{"formula": "L12 FePd3", "experiment": "ordered moment 2.7 μB (Cu3Au type, for Fe)", "xc": "DFT (PBEsol)", "density of states within about 0.2 eV of the Fermi level [states/eV per atom]": 0.839, "mean Fermi velocity [10⁵ m/s]": 2.848, "spin polarisation near the Fermi level [%]": -48.07, "largest spin moment on one atom [μB]": 3.339}
{"formula": "In2Ag2CsAs3", "sg": "#115", "xc": "DFT (PBEsol)", "lowest optical phonon at the zone centre (negative if imaginary) [cm⁻¹]": -82.11}
{"formula": "β1-Ni3Si", "xc": "optB88-vdW", "volume [Å³ per atom]": 10.8}
{"formula": "NbV2TaSi4", "sg": "#47", "xc": "PET-MAD-S 1.6 (machine-learned potential)", "energy of formation [eV per atom]": -0.24}